Simulation summary

crystal	symmetry	case	theory	remark	average electronic part of the relative permittivity	long-wavelength refractive index n∞ averaged over polarisation directions
CsCaP	P4/nmm	at 8 GPa	PBEsol	doubtful	6.827	2.613